{"formula": "VIr3", "sg": "I4/mmm", "case": "(100) surface, 3.8 Å film", "xc": "PET-MAD-S 1.6 (machine-learned potential)", "surface energy [J/m2]": 3.04}
{"formula": "KO4Br", "sg": "I41/a", "xc": "DFT-PBEsol", "remark": "without LO-TO splitting", "top optical phonon [cm-1]": 871}
{"formula": "SnS2", "case": "neutral S vacancy in a sheet, 36-atom cell", "xc": "HSEsol", "remark": "doubtful", "ionization energy [eV]": 6.40}
{"formula": "(100)-oriented ScInO3 surface", "sg": "C2/m, monoclinic", "case": "17.5 Å thick film", "xc": "DFT-PBE", "mean distance to the nearest neighbour [Å]": 2.070, "distance between the film's outermost nuclei [Å]": 15.94, "shortest distance between two atoms [Å]": 1.999}
{"formula": "ordered Sn0.5Ge0.5Sb2Te4", "sg": "P-1, triclinic", "case": "neutral Ge-on-Sb antisite (Ge(Sb)) (site 2 of 2), 28-atom simulation cell", "xc": "DFT-PBEsol", "mean outward shift of the defect site's first shell of neighbours [Å]": -0.101, "largest shift of a host atom [Å]": 0.164}
{"formula": "Fe2VN3", "sg": "P3m1", "case": "(11-20) surface, 6.0 Å film", "xc": "DFT-PBEsol", "work function [eV]": 4.85}
{"formula": "CuSn3O4", "sg": "P4mm, tetragonal", "xc": "rVV10", "remark": "doubtful", "density of states within about 0.4 eV of the Fermi level [states/eV per atom]": 0.192}
{"formula": "Mo2WTa", "sg": "Fm-3m, cubic", "case": "neutral Mo vacancy (V(Mo)), 32-atom simulation cell", "xc": "r2SCAN+rVV10", "density of states within about 0.4 eV of the Fermi level [states/eV per atom]": 0.551}